Calculated properties

Compound  Space group  Functional  Result
TlAgTiF6 (thallium silver titanium fluoride)  P3, #143  HSE  theoretical direct band gap 4.88 eV; theoretical electronic band gap E_g with SOC included 4.73 eV; theoretical E_g^dir (with SOC) 4.83 eV
Bi3ScCr2O12 (bismuth scandium chromium oxide)  C2/c, #15  r²SCAN  m_e* at 3° from the ab-plane normal 1.9 m0; electron m* at 3° relative to the a axis 2.8 m0; electron effective mass along the b axis 3.6 m0
NbPd4Cu intermetallic  C2/m, #12  r²SCAN  bare Drude plasma energy 3.85 eV; unscreened plasma energy (minimum over polarisation directions) 3.48 eV; lowest plasmon energy 8.75 eV; fraction of incident sunlight absorbed by an opaque specimen 40 %; fraction of daylight transmitted by a 10-nm-thick film 15 %; hyperbolic bandwidth 0.00 eV
Sr2Ir2GaSi  P4mm  r²SCAN  CIELAB lightness L* 72; a* value 3; CIE 1976 b* coordinate 8; C* (CIELAB color) 9